DFT results

| crystal | symmetry | system | theory | remark | result |
|---|---|---|---|---|---|
| wurtzite GaN | P6<sub>3</sub>mc | Sb<sub>Ga</sub>, charge state +1, 1 unpaired electron, free-carrier scattering neglected, defect concentration 1×10²⁰ cm⁻³, directionally averaged | r2SCAN + T-matrix and Boltzmann transport | this method missed its lab check on dopants that give free carriers; leaves out scattering by the defect's spin or reorientation | lattice thermal conductivity at 300 K (with only the defect's mass change) 163 W/(m K) |
| β-Ga2O3 | C2/m | Ni on Ga's site, octahedral Ga site, charge +1, no free-carrier scattering, averaged over directions | HSE06 (partly with r2SCAN force constants) + T-matrix and Boltzmann transport | the same calculation in r2SCAN missed its lab check on dopants that give free carriers; the defect's scattering is probably a little low; the change in the bonds probably reaches beyond the atoms calculated | lattice thermal conductivity at 300 K (1e17 defects/cm³) 16.2 W/(m K); lattice thermal conductivity at 300 K (1e18 defects/cm³) 16.2 W/(m K); lattice thermal conductivity at 300 K (1e19 defects/cm³) 16.1 W/(m K); lattice thermal conductivity at 300 K (1e20 defects/cm³) 15.3 W/(m K); lattice thermal conductivity at 300 K (1e21 defects/cm³) 11.4 W/(m K) |